First-principles data

conversion of Al(N(CH₃)₂)Cl(ad) to AlCl(ad) + N(CH₃)₂(ad) on the mixed Al/Rh termination of RhAl(110) by r²SCAN+rVV10//rev-vdW-DF2 (remark: the same calculation in rev-vdW-DF2 missed its lab check) => forward barrier E_a,fwd, referenced to the adsorbed reactant 0.65 eV
amorphous GaZnO_x (Ga/Zn = 1/2), Ga atom (bonded to 4 O at 1.81 to 1.89 Å) (the higher in coupling of 2 such), defect-free, quenched sample 1 by r²SCAN with semicore states (remark: such values missed their lab check; a learned potential made the glass) => C_Q(⁷¹Ga) 12.5 MHz
Cl interstitial in amorphous In-Zn-O (In:Zn = 1:3), at a site where it rests at charge -1 as a chloride ion, with Cl bonded to Zn at 2.49 Å, In at 2.83 Å, Fermi level at the conduction band minimum, against ½Cl2 by DD-PBE0 (remark: a learned potential made the glass; not checked against measurements; one site in one model) => E_f (q = -1) -0.89 eV
beta-trisilicon tetranitride, substitutional sulfur on the nitrogen site, on the 2c site with 3 Si neighbours at a mean 1.73 Å, with the pure elements as reservoirs by rev-vdW-DF2 with HSE06 band edges (remark: not converged with the cell's size; not checked against measurements) => ΔH_f (E_F = E_VBM + E_g/2) 4.23 eV, lowest-formation-energy charge state at midgap 1 e
amorphous In-Ga-Zn oxide (In:Ga:Zn = 1:2:1), O atom (bonded to 2 In, 1 Ga and 1 Zn; 3.75 Å from the defect) at interstitial H (charge -1; as a hydroxyl; nearest metals Zn at 2.5 Å, Zn at 2.5 Å, Zn at 2.5 Å, Ga at 3.2 Å and Ga at 3.2 Å) by HSE06 on r²SCAN geometries (remark: such values missed their lab check; a learned potential made the glass; metals trap two of the electrons, and in HSE06 such forms are almost never as stable as charge +1; includes a lasting rearrangement of the glass) => ¹⁷O quadrupole coupling constant (C_Q) 2.37 MHz
wurtzite AlN alloyed with Be and Sn at 4.17% and 4.17% of the cation sites, respectively, stress-free, one quasi-random Al44Be2Sn2N48 cell, single domain by r²SCAN+rVV10 (remark: not checked against measurements) => piezoelectric coefficient e33 1.50 C/m², piezoelectric coefficient e31 -0.59 C/m², piezoelectric coefficient e15 -0.31 C/m², e31,f -1.01 C/m²
stepped (0001̄) surface of 4H-SiC (bilayer step height), all other surface sites capped by H, reaction SiH2(g) → SiH2* (addition to dangling bonds; the Si atom bridges the two sites) at two neighbouring atoms of a step's edge (bare Si and bare Si), 2.62 nm² cell by r²SCAN+rVV10 => newly formed Si–Si bond length in the product (shorter of two) 2.40 angstrom, bond length r(Si–Si) in the reaction product (longer of two bonds created) 2.41 angstrom
an isolated pair of neutral Mn and Ge atoms, lowest electronic state found, head-on collision, by centre-of-mass energy by scalar-relativistic r²SCAN (remark: not checked against measurements) => distance of closest approach at 1000 eV 0.538 angstrom, distance of closest approach at 3000 eV 0.381 angstrom
adlayer of CH₃CH(CH₂)CH₃ on the Al-terminated (110) surface of Al₃Ta, 1.4 nm² cell by r²SCAN+rVV10//rev-vdW-DF2 (remark: not checked against measurements; at best metastable in rev-vdW-DF2; may be far too high, as forms that rebuild the surface were set aside) => E_f per adsorbate at 6.5 nm⁻² (average, referenced to CH₄(g) and H₂(g)) 3.53 eV
amorphous In-Ga-Zn-O (In:Ga:Zn = 1:3:2), Ga atom (bonded to 4 O at 1.79 to 1.93 Å), defect-free, quenched sample 3 by HSE06 on r²SCAN geometries (remark: such values missed their lab check; a learned potential made the glass) => C_Q(⁷¹Ga) -22.9 MHz
GaN:Ge (P6_3mc, N_Ge = 9.2×10²⁰ cm⁻³, substitutional on 2.08% of the Ga sublattice), periodic array of neutral dopants, at the undoped r2SCAN lattice, no spin-orbit coupling by LAK on r²SCAN geometries (remark: not checked against measurements) => E_F − E_CBM 1.129 eV
TiN(001)/m-HfO₂(010)/TiN(001) stack with 7.5 extra O atoms per nm², O atom (bonded to 4 Hf at 2.13 to 2.37 Å; 2.0 Å from the defect's centre; 4.5 Å into the monoclinic HfO2(010) from the electrode's outer plane) at an O vacancy (4.4 Å into the monoclinic HfO2(010) from the electrode's outer plane) in a stack by PBEsol ΔSCF on r²SCAN geometries (remark: atoms' shifts narrowly missed their lab check; one small model of the interface; the oxide's binding energies are probably too high) => XPS binding energy of O 1s with respect to the Fermi level, calibrated to a single experimental line 531.46 eV
β-Ga₂O₃ (space group C2/m) doped with 1.6×10²¹ cm⁻³ Ta (4.17% substitution on the Ga sublattice), periodic array of neutral dopants, site beside 6 O, at the undoped r2SCAN lattice, no spin-orbit coupling by r2SCAN (remark: not checked against measurements) => doping-induced valence band edge shift (aligned at the host cores) -0.078 eV, retained spectral weight at the valence band maximum (VBM) 94 %, Ta character at the top of the valence band 0.0 %, minority-spin VBM minus majority-spin VBM 0.001 eV, ΔE_C on doping (host-core aligned) 0.012 eV, unfolded weight at the conduction band edge E_c 90 %
bixbyite diindium trioxide, substitutional tantalum on the indium site, C2-symmetric In site, charge +2, no free-carrier scattering, 1e20 defects/cm³ by PBEsol (partly with r²SCAN force constants) + T-matrix and Boltzmann transport (remark: the same calculation in r2SCAN missed its lab check on dopants that give free carriers; the defect's scattering is probably a little low) => lattice thermal conductivity (T = 300 K, boundary mean free path Λ_b = 20 nm) 3.30 W/mK, lattice thermal conductivity (T = 300 K, boundary mean free path Λ_b = 100 nm) 5.41 W/mK, lattice thermal conductivity (T = 300 K, boundary mean free path Λ_b = 1000 nm) 9.07 W/mK
HfO₂(001) (monoclinic, clean surface), surface Hf atom (bonded to 6 O; 0.9 Å below the adsorbate-free surface's top heavy atom) beside reacted SiH4 (split into SiH3 (on Hf and O) and H (on Hf)), coverage 0.95 per nm² by r²SCAN ΔSCF on r²SCAN+rVV10 geometries (remark: its lab check passed, but had no case like this; the surface is metastable, as it has a lower form; its calibration, in a metal, may not carry over; other products may be lower; less sure for a transition metal in a compound) => Hf 4f7/2 binding energy (referenced to the vacuum level of the adsorbate-free surface, calibrated to one measured line) 22.11 eV
Co at the Σ11 [11̄0] symmetric tilt grain boundary with (113) boundary plane in fcc Rh, substituting for Rh, 1.19 solute atoms per nm² by LDA => magnetic moment of the Co solute 1.57 μ_B